At the GGA-PBEsol level, a nitrogen substitutional on oxygen (site 2 of 2) in ZnCr2SnO6 (zinc chromium tin oxide) (No. 146) (1 in 24) shows a substitutional energy of 3.36 eV. According to MS-B86bl, a gallium substitutional on zinc in ordered Mg1.5Zn0.5ScAu (No. 115) (1 in 4) (remark: doubtful: it includes the strain energy of another functional's geometry) has a substitutional energy of -0.40 eV. According to r²SCAN, a sulfur substitutional on arsenic (site 2 of 2) in As2 Ga5 N2 P1 (No. 160) (1 in 8) (remark: doubtful) has a substitutional energy of -0.77 eV. At the HSE06+D3(BJ) level, As substituting for Se in SbSeCl (P63mc) (1 in 18) shows a substitutional energy of 1.47 eV. At the MS1 level, a germanium substitutional on antimony in C1 Hf2 Sb1 (No. 166) (1 in 7) shows a substitutional energy of -0.11 eV. At the GGA-PBEsol level, a tellurium substitutional on phosphorus (site 1 of 3) in Ca2Ir3RhP4 (calcium iridium rhodium phosphide) (No. 21) (1 in 12) shows a substitutional energy of 2.68 eV. According to PET-OMat-S (machine-learned potential), a chromium substitutional on antimony in Sb2 Sn1 Te4 (No. 166) (1 in 8) (remark: doubtful: it includes the strain energy of another functional's geometry) has a substitutional energy of 0.15 eV. According to GGA-PBEsol, an oxygen substitutional on nitrogen (4-fold site) in Ca3 Li4 N6 Si2 (No. 12) (1 in 12) has a substitutional energy of -0.88 eV. At the GGA-PBEsol level, a cesium substitutional on radium in RaAl2Te4 (radium aluminum telluride) (No. 97) (1 in 4) shows a substitutional energy of 2.35 eV. At the GGA-PBEsol level, a gold substitutional on rhodium (site 1 of 3) in Sc2Ir3Rh3B4 (scandium iridium rhodium boride) (No. 10) (1 in 6) shows a substitutional energy of 1.67 eV. According to PET-OMat-S (machine-learned potential), Ta substituting for Nb (site 1 of 2) in Hf2ZrNb2S10 (P3m1) (1 in 6) (remark: doubtful: it includes the strain energy of another functional's geometry) has a substitutional energy of -0.18 eV. At the vdW-DF3-opt2 level, a selenium substitutional on sulfur in Ca1 O4 S1 (No. 181) (1 in 6) (remark: doubtful: it includes the strain energy of another functional's geometry) shows a substitutional energy of 3.60 eV. At the GGA-PBEsol level, a zinc substitutional on silver (next to 5 Ag and 7 Au) in Au7Ag5 intermetallic (No. 12) (1 in 15) shows a substitutional energy of -0.33 eV. At the GGA-PBEsol level, a bismuth substitutional on zirconium in MgZr3N (magnesium zirconium nitride) (No. 221) (1 in 24) shows a substitutional energy of 2.91 eV. According to HSE, a silver substitutional on copper in V2PdCu intermetallic (No. 123) (1 in 8) has a substitutional energy of 0.90 eV. At the r2SCAN+D3(BJ)-ATM+SOC level, a boron substitutional on silicon (site 4 of 5) in C1 Ge2 Si5 (No. 8) (1 in 30) (remark: doubtful: it includes the strain energy of another functional's geometry) shows a substitutional energy of 1.71 eV. At the GGA-PBEsol level, a gallium substitutional on magnesium in MgO2 (magnesium oxide) (No. 205) (1 in 16) shows a substitutional energy of 3.79 eV. At the mBEEF level, an antimony substitutional on tin in CuSnBi intermetallic (No. 216) (1 in 8) (remark: doubtful: it includes the strain energy of another functional's geometry) shows a substitutional energy of 0.17 eV. At the vdW-DF2 level, a rhodium substitutional on cobalt in Ru2Ir9Co intermetallic (No. 123) (1 in 4) (remark: doubtful: it includes the strain energy of another functional's geometry) shows a substitutional energy of -0.10 eV. At the OFR2 level, a manganese substitutional on titanium in calcite-type TiBO3 (No. 167) (1 in 8) (remark: doubtful: it includes the strain energy of another functional's geometry) shows a substitutional energy of 1.65 eV. At the r2SCAN+D3(BJ)-ATM level, a carbon substitutional on nitrogen (site 1 of 2) in Zr4N3 (zirconium nitride) (No. 2) (1 in 12) shows a substitutional energy of 1.68 eV. At the r2SCAN+D4 level, a fluorine substitutional on oxygen in La4Cu2O (lanthanum copper oxide) (No. 139) (1 in 5) shows a substitutional energy of 0.53 eV. At the r2SCAN+SOC level, a tin substitutional on aluminum (10-fold site) in NiAl5 intermetallic (No. 140) (1 in 40) shows a substitutional energy of 1.25 eV. According to r²SCAN, As substituting for S (next to 2 Hg and 2 Zn) in MgHg3Zn2S6 (Cm) (1 in 18) has a substitutional energy of 1.99 eV. At the r²SCAN level, a nickel substitutional on tantalum in M-type GdTaO4 (No. 15) (1 in 4) shows a substitutional energy of 11.10 eV. According to mBEEF, Sb substituting for Sn (site 2 of 3) in CaPd6Sn6 (C2/m) (1 in 12) (remark: doubtful: it includes the strain energy of another functional's geometry) has a substitutional energy of 0.25 eV. According to r2SCAN+D3(BJ), Sn substituting for In (site 1 of 5) in In5Ga3Te2Se6 (P1) (1 in 10) has a substitutional energy of 1.42 eV. According to PET-OMat-S (machine-learned potential), a bismuth substitutional on platinum in PtSe2 (platinum selenide) (No. 166) (1 in 8) (remark: doubtful: it includes the strain energy of another functional's geometry) has a substitutional energy of 1.23 eV. At the SevenNet-l3i5+D3(BJ) (machine-learned potential) level, a silicon substitutional on nitrogen (next to 4 In) in ordered In0.8Ga0.2N (No. 82) (1 in 15) shows a substitutional energy of 2.92 eV. According to r²SCAN, a silicon substitutional on gallium (next to 1 P and 3 Sb) in ordered In0.2Ga0.8P0.4Sb0.6 (No. 8) (1 in 12) has a substitutional energy of 1.47 eV. According to GGA-PBEsol, a lithium substitutional on copper (site 1 of 2) in enargite-type Cu3SbS4 (1 in 12) has a substitutional energy of -1.55 eV. At the r²SCAN level, Bi substituting for Sb in Y2Sb (I4/mmm) (1 in 10) shows a substitutional energy of 0.63 eV.